[PBEsol] rhenium ditelluride (ReTe2) [Pa-3, no. 205], (110) facet, 4.6-Å-thick slab: density of states within about 0.2 eV of the Fermi energy = 0.808 states/eV per atom
[LDA] Ti3AgS3 [P63/mmc], (0001) surface, 11.2 Å film: density of states within about 0.2 eV of the Fermi energy = 1.008 states/eV per atom